{"compound": "AlSrSiN3", "space_group": "P21, monoclinic", "system": "neutral Si-on-Al antisite, 48-atom host supercell", "method": "DD-r2SCANH", "theoretical energy of the lowest unoccupied state relative to the highest occupied state [eV]": 0.000}
{"compound": "NpNaCO5", "space_group": "Pmn21, orthorhombic", "system": "neutral O vacancy defect (site 4 of 4), 32-atom host supercell", "method": "r2SCANh", "theoretical energy of the lowest unoccupied state relative to the highest occupied state [eV]": 3.080, "total spin moment per cell [μB]": 8, "maximum site-projected spin moment [μB]": 2.161}
{"compound": "VZrO4F", "space_group": "C2/m, monoclinic", "system": "neutral F vacancy defect, 28-atom host supercell", "method": "DD-RSH-CAM", "remark": "doubtful: the k-mesh, or the interpolation on it, may be too coarse", "theoretical energy of the lowest unoccupied state relative to the highest occupied state [eV]": 1.009}
{"compound": "Al3In4As2Sb5", "space_group": "Cm, monoclinic", "method": "HSE", "theoretical energy of the lowest unoccupied state relative to the highest occupied state [eV]": 0.065}
{"compound": "cubic hafnium(IV) nitride", "space_group": "I-43d, cubic", "system": "Ir atom occupying a Hf lattice site, 1 of 12 replaced", "method": "PBE0-1/3", "theoretical energy of the lowest unoccupied state relative to the highest occupied state [eV]": 2.040, "total spin moment per cell [μB]": 1, "maximum site-projected spin moment [μB]": 0.486}
{"compound": "Al3Np", "space_group": "Pm-3m, cubic", "system": "Zr atom occupying a Np lattice site, 1 of 8 replaced", "method": "optPBE-vdW", "remark": "doubtful: the moment doesn't fit the electron count, so bands are partly filled on this k-mesh", "theoretical energy of the lowest unoccupied state relative to the highest occupied state [eV]": 0.000}
{"compound": "stannite HgCu2SiTe4", "system": "Bi atom occupying a Cu lattice site, 1 of 8 replaced", "method": "r²SCAN", "theoretical energy of the lowest unoccupied state relative to the highest occupied state [eV]": 0.000}
{"compound": "scheelite-type CaMoO4", "space_group": "I41/a", "system": "Ir substituting for Ca, 1 in 8", "method": "GGA-PBEsol", "theoretical energy of the lowest unoccupied state relative to the highest occupied state [eV]": 0.499}
{"compound": "Ga6InP2As5", "space_group": "Imm2, orthorhombic", "system": "neutral Ga vacancy defect (site 5 of 6), 28-atom host supercell", "method": "optB88-vdW", "remark": "doubtful: the cell isn't fully relaxed", "theoretical energy of the lowest unoccupied state relative to the highest occupied state [eV]": 0.000}
{"compound": "CdCu2SiSe2Te2", "space_group": "Fmm2, orthorhombic", "system": "Ag atom occupying a Cu lattice site, doped with 10% silver", "method": "LDA", "theoretical energy of the lowest unoccupied state relative to the highest occupied state [eV]": 0.176}
{"compound": "YAuO", "space_group": "P4/nmm", "system": "La substituting for Y, 1 in 8", "method": "N12", "theoretical energy of the lowest unoccupied state relative to the highest occupied state [eV]": 0.000}
{"compound": "Ga4In4As5Sb3", "space_group": "Amm2, orthorhombic", "system": "Te atom occupying a Sb lattice site (site 2 of 2), 1 of 6 replaced", "method": "GGA-PBEsol", "theoretical energy of the lowest unoccupied state relative to the highest occupied state [eV]": 0.000}
{"compound": "copper metasilicate (CuSiO3)", "space_group": "Pmma, orthorhombic", "method": "TPSSh", "remark": "not the ground state", "theoretical energy of the lowest unoccupied state relative to the highest occupied state [eV]": 2.272, "maximum site-projected spin moment [μB]": 0.706}
{"compound": "wolframite-type gallium tantalate", "space_group": "P2/c, monoclinic", "system": "Ni atom occupying a Ga lattice site, doped with 12.5% nickel", "method": "DD-r2SCANH", "theoretical energy of the lowest unoccupied state relative to the highest occupied state [eV]": 2.827, "total spin moment per cell [μB]": 3, "maximum site-projected spin moment [μB]": 2.250}
{"compound": "Ta7NbN8", "space_group": "C2", "method": "HSE", "theoretical energy of the lowest unoccupied state relative to the highest occupied state [eV]": 0.000}
{"compound": "HgAg2SiSSe3", "space_group": "Cm, monoclinic", "system": "Br atom occupying a S lattice site, 1 of 4 replaced", "method": "AM05", "theoretical energy of the lowest unoccupied state relative to the highest occupied state [eV]": 0.000}
{"compound": "Pb3SnSe4", "space_group": "I4/mmm", "method": "GGA-PBEsol", "theoretical energy of the lowest unoccupied state relative to the highest occupied state [eV]": 0.000}
{"compound": "K2FeCuC6N6", "space_group": "P-1", "system": "neutral K vacancy, 32-atom cell", "method": "HSE", "theoretical energy of the lowest unoccupied state relative to the highest occupied state [eV]": 1.096, "total spin moment per cell [μB]": 3, "maximum site-projected spin moment [μB]": 0.991}
{"compound": "Ni2LaO4", "space_group": "C2/c, monoclinic", "system": "Ba atom occupying a La lattice site, 1 of 4 replaced", "method": "r²SCAN", "theoretical energy of the lowest unoccupied state relative to the highest occupied state [eV]": 0.136}
{"compound": "Pt2AgS3", "space_group": "P-3m1", "system": "neutral Pt-on-Ag antisite, 36-atom cell", "method": "GGA-PBEsol", "theoretical energy of the lowest unoccupied state relative to the highest occupied state [eV]": 0.000}
{"compound": "SnGe5Se3Te3", "space_group": "Cm", "system": "As substituting for Se (next to 6 Ge), 1 in 9", "method": "SG4", "theoretical energy of the lowest unoccupied state relative to the highest occupied state [eV]": 0.000}
{"compound": "Mn2CaAs2", "space_group": "P-3m1, trigonal", "system": "Te atom occupying an As lattice site, 1 of 12 replaced", "method": "HSE", "theoretical energy of the lowest unoccupied state relative to the highest occupied state [eV]": 0.000}
{"compound": "B7N4P3", "space_group": "Imm2, orthorhombic", "system": "Si atom occupying a B lattice site (site 5 of 7), doped with 14.3% silicon", "method": "optB88-vdW", "theoretical energy of the lowest unoccupied state relative to the highest occupied state [eV]": 0.000}
{"compound": "TaP", "space_group": "I41md", "system": "neutral Ta interstitial, 36-atom cell", "method": "HSE", "theoretical energy of the lowest unoccupied state relative to the highest occupied state [eV]": 0.000}
{"compound": "SnSi6", "space_group": "Cm, monoclinic", "system": "neutral Si vacancy defect (site 1 of 12), 42-atom host supercell", "method": "LDA", "theoretical energy of the lowest unoccupied state relative to the highest occupied state [eV]": 0.000}
{"compound": "ordered AlAs0.25Sb0.75", "space_group": "I-42m, tetragonal", "system": "neutral As vacancy defect, 32-atom host supercell", "method": "r²SCAN", "theoretical energy of the lowest unoccupied state relative to the highest occupied state [eV]": 0.000}
{"compound": "BaSi2", "space_group": "P4332", "system": "Cd substituting for Si, 12.5% Cd", "method": "LDA", "theoretical energy of the lowest unoccupied state relative to the highest occupied state [eV]": 0.000}
{"compound": "chalcopyrite ZnGeAs2", "space_group": "I-42d", "system": "Ta substituting for Ge, 10% Ta", "method": "GGA-PBEsol", "theoretical energy of the lowest unoccupied state relative to the highest occupied state [eV]": 0.000}
{"compound": "alpha-TeVO4", "system": "Ta atom occupying a vanadium lattice site, 1 of 8 replaced", "method": "BEEF-vdW", "theoretical energy of the lowest unoccupied state relative to the highest occupied state [eV]": 0.182}
{"compound": "BaLaNO", "space_group": "Pca21", "system": "neutral N interstitial, 32-atom cell", "method": "GGA-PBEsol", "theoretical energy of the lowest unoccupied state relative to the highest occupied state [eV]": 0.116}
{"compound": "Ge7Si", "space_group": "P21/m", "system": "neutral Si vacancy, 64-atom cell", "method": "GFN1-xTB (tight binding)", "theoretical energy of the lowest unoccupied state relative to the highest occupied state [eV]": 0.000}
{"compound": "chalcopyrite magnesium germanium arsenide", "system": "Mo atom occupying a Mg lattice site, 1 of 8 replaced", "method": "DD-r2SCANH", "theoretical energy of the lowest unoccupied state relative to the highest occupied state [eV]": 0.826}